First-principles data

crystal & symmetry & case & method & remark & result \\
\hline
beta-gallium sesquioxide & #12 & P at the O position, charge +2, spin 1/2, on the O site with 3 Ga at a mean 1.91 Å, about C1 symmetry & PBEsol on HSE06 geometries & this charge is never the stable one & combined contribution of all gallium atoms to the net spin magnetisation 0.10 electrons; combined contribution of all oxygen atoms to the net spin magnetisation 0.37 electrons; combined contribution of all phosphorus atoms to the net spin magnetisation 0.53 electrons \\
amorphous Si3N4, surface groups: 4.3 NH2/nm² + 4.3 NH/nm² & - & reaction [C4H10N]H* + Hf(NMe2)4 → [C4H10N]Hf(NMe2)3* + HNMe2 (Hf(NMe2)4 = tetrakis(dimethylamido)hafnium) at a full inhibitor layer of butylamine (bound by BuNH2 → C4H11N*; 1.7 per nm²), 1.16 nm² cell & r2SCAN+rVV10 & not checked against measurements; an unconfirmed saddle; its edge-sharing tetrahedra may be unusually reactive; one patch of a glass that a learned potential made; other bonds change too; the slab has a lower form & transition-state energy relative to the separated reactants -0.37 eV; ΔE‡ (from the adsorbed state) 0.83 eV \\
third TS in the Y-O bond-breaking reaction between HF2⁻(aq) and the Y2O3 model cluster YCl2(H2O)-OY(OH)2(H2O) & - & 3 further explicit waters, etchant at 1 mol/L, a path on which the metal first binds the new group; at this point: 2 H transfers & B3LYP-D4/C-PCM & - & Y-O bond distance (bond to the leaving group) 2.428 Å; imag. freq. (abs. value) 1153 cm^-1 \\
OH-terminated m-HfO2(-111) (terminal OH: 2.3 nm⁻², bridging OH: 2.3 nm⁻²) & - & surface O atom (bonded to H and Hf, and to Zn of the adsorbate; accepting an H bond from O; level with the adsorbate-free surface's top heavy atom) beside intact adsorbed ZnEt2, coverage 0.76 per nm² & HSE06 ΔSCF on r2SCAN+rVV10 geometries & its lab check passed, but had no case like this & O 1s binding energy (referenced to the vacuum level of the adsorbate-free surface, calibrated to one measured line) 536.57 eV; O 1s relative binding energy (substrate line set to zero) 1.37 eV \\
decomposition of adsorbed SiHOH to adsorbed OH and adsorbed SiH on the Ru(0001) surface & - & - & harmonic transition-state theory on rev-vdW-DF2 & this method missed its lab check on barriers; the barrier may be far too high, as the path may not begin at the reactant's lowest pose & log10 k_b (s⁻¹ per site, unit coverages) at 300 °C 8.1 \\
zero-bias MIM junction of FE Hf0.5Zr0.5O2(111) (Pca2_1) with Ru(0001) on both sides & - & 6 cation planes thick, ordered alloy, hcp Ru strained to fit the film, abrupt single-domain model, polarization counted from cubic fluorite, polarized from bottom to top, with one O vacancy just above cation plane 1 from the bottom (by its place in the cubic fluorite), on a site that is fourfold in the bulk, one per 45 Å², neutral cell, planes counted from the interface that the polarization points away from & r2SCAN+rVV10 & not checked against measurements & shift of the local bands in cation layer 1 caused by the defect, measured from the Fermi energy 0.22 eV; shift of the local bands in cation layer 2 caused by the defect, measured from the Fermi energy -0.23 eV; shift of the local bands in cation layer 3 caused by the defect, measured from the Fermi energy -0.17 eV; shift of the local bands in cation layer 4 caused by the defect, measured from the Fermi energy -0.09 eV; shift of the local bands in cation layer 5 caused by the defect, measured from the Fermi energy -0.05 eV; shift of the local bands in cation layer 6 caused by the defect, measured from the Fermi energy -0.01 eV \\
NEt3 adsorbed on Si(100)-(2×1), with one Cl on each dimer atom & - & coverage 0.85 per nm², intact & r2SCAN+rVV10 & - & closest nonbonded contact between adsorbate N and surface Cl 3.22 Å \\
CH3F(ads) on a-SiO2, OH site density 4.1 /nm² & - & coverage 0.69 per nm², intact & r2SCAN+rVV10 & this method missed its lab check; one small patch, and a learned potential made the glass; the surface is metastable, as it has a lower form & electronic adsorption energy ΔE_ads, exothermic negative -0.53 eV \\
O vacancy in amorphous In–Ga–O with a cation ratio In:Ga of 1:5 & - & 180-atom sample no. 6 & HISS + transition-state theory with r2SCAN prefactors & a learned potential made the glass; not checked against measurements; corrected for the glass's own relaxation & log10 of the defect diffusion coefficient in cm²/s for charge state +2 at 100 °C -27.1; log10 of the defect diffusion coefficient in cm²/s for charge state +2 at 200 °C -21.6; log10 of the defect diffusion coefficient in cm²/s for charge state +2 at 300 °C -18.0; log10 of the defect diffusion coefficient in cm²/s for charge state +2 at 400 °C -15.5 \\
amorphous indium gallium zinc oxide with an atomic ratio of In:Ga:Zn = 10:1:1 & - & In atom (bonded to 6 O; 2.54 Å from the defect) at interstitial H (charge +1; as a hydroxyl; nearest metals In at 2.5 Å, In at 2.6 Å, In at 2.6 Å, In at 2.9 Å and In at 3.1 Å) & LAK on r2SCAN geometries & such values missed their lab check, which had only other elements; a learned potential made the glass & C_Q (e²qQ/h) of ¹¹⁵In -159 MHz \\
polar orthorhombic (Pca21) Hf0.5Zr0.5O2 with Cd on 6.25% of the cation sites and compensating vacancies on 3.12% of the O sites & - & stress-free, one quasi-random Hf15Zr15Cd2O62 cell & r2SCAN+rVV10 & - & mean static dielectric constant at fixed strain 22.5; static dielectric constant along the long a axis at fixed strain 20.0; static dielectric tensor component ε_22 at constant strain 23.2; ε_c at fixed strain (static, polar axis) 24.2 \\
a Si dangling bond (backed by two C and one N) near the interface of nitrided SiO2 on 4H-SiC(11-20) & - & 0.6 Å into the 4H-SiC from interface 2, total charge 0, reaction: Si-H + H2O → Si-OH + H2 & hybrid DFT (HSE06) & one path at one site in one model; an end point may not be fully relaxed; not checked against measurements & forward reaction barrier 0.56 eV; E_a,rev 2.47 eV; ΔE = E_final − E_initial -1.91 eV \\
gaseous Mo(SiH2Cl)Cl3 & - & - & PW6B95-D3(BJ)//ωB97X-D3(BJ) & the singlet is spin-contaminated, so the true gap may be twice this & E_S − E_T 32.8 kJ/mol \\
wurtzite gallium mononitride & - & Ca-vacancy pair (Ca_{Ga}–V_{N}), net spin 0 μB at charge +2 and 1 μB at charge +1 & hybrid DFT (HSE06) & - & generalized coordinate change ΔQ, charge states +2/+1 3.93 amu^½ Å; maximum atomic displacement between charge states +2 and +1 0.26 Å \\
gas-phase dissociation c-C4HF7⁻ (much stretched) → C4HF6 (SMILES F[C]1C(F)C(F)(F)C1(F)F) + F⁻ & - & parent molecule: heptafluorocyclobutane & ωB97M-V//ωB97X-D3(BJ) & not checked against measurements & energy of dissociation at 0 K 1.94 eV \\
ZrCl(OH)2(H2O)3⁺ (aq) & - & distorted octahedral, singlet & B3LYP-D4/C-PCM with no outer waters & - & d(Zr–Cl) 2.471 Å; shortest Zr–OH bond length 1.945 Å; length of the longest zirconium–hydroxide bond 1.953 Å; shortest zirconium–water bond length 2.262 Å; longest Zr–O(aqua) distance 2.295 Å \\